Calculated properties

According to r2SCAN, FeNiPt (#38) has a V/N of 12.8 Å³ per atom.

According to r2SCAN, BaCu3Si (#129) has an optical reflectivity R at 450 nm of 43 %, an optical reflectivity R at 550 nm of 51 %, an optical reflectivity R at 633 nm of 54 % and an optical reflectivity R at 650 nm of 54 %.

According to r2SCAN+rVV10, Rb3Bi2As (#15) has a computed SOC-corrected band gap of 0.00 eV.

According to r2SCAN, La2Pd6Si (#164) has a real permittivity ε′ at 633 nm of 5.8 and an imaginary part of the relative permittivity at 633 nm of 20.

According to r2SCAN+U+rVV10, TiBrCl2 (#38) has a Ti 3d electron count per atom (filled states) of 2.5, a centre of gravity of the occupied Ti 3d states with respect to the top of the valence band of -2.71 eV, a Br 4p electron count per atom (filled states) of 5.3, a centre of gravity of the occupied Br 4p states with respect to the top of the valence band of -2.67 eV, a Cl 3p electron count per atom (filled states) of 5.4 and a centre of gravity of the occupied Cl 3p states with respect to the top of the valence band of -3.41 eV.

According to r2SCAN, AgMn4S8 (F-43m) has an abs. cross section per particle volume (small sphere in water, 400–700 nm) of 15 μm²/μm³ and an abs. cross section per particle volume (small sphere in water, 700–1350 nm) of 6.1 μm²/μm³.

According to r2SCAN, Hf2Nb2Rh (#139) has a bulk modulus of 163 GPa.

According to r2SCAN+rVV10, FrY5S8 (#12) has an E_hull of 4 meV/atom, a theoretical density of 4.04 g/cm3 and a ΔEf with SOC of -2.339 eV per atom.

According to r2SCAN, ScHfAl2 (#65) has a magnitude of the spin contribution to the scandium magnetic moment in the presence of SOC of 0.30 Bohr magnetons.

According to r2SCAN+rVV10, NbSeCl3 (#13) has a bulk modulus of 18 GPa.

According to r2SCAN, LaNb7O19 (#150) has a mean net atomic charge of La from Bader analysis of 2.25 e, a mean net atomic charge of Nb from Bader analysis of 2.92 e and a mean net atomic charge of O from Bader analysis of -1.19 e.

At the r2SCAN level, Ca2FeVO6 (#14) shows a mean Fe spin magnetic moment including the spin polarization it induces of 4.92 Bohr magnetons.